| Crystal | Space group | Case | Method | Calculated occupied-unoccupied gap [eV] |
|---|---|---|---|---|
| AuTlS2 | P4/mbm | Ni substituting for Au, 1 in 8 | DFT-r2SCAN | 0.000 |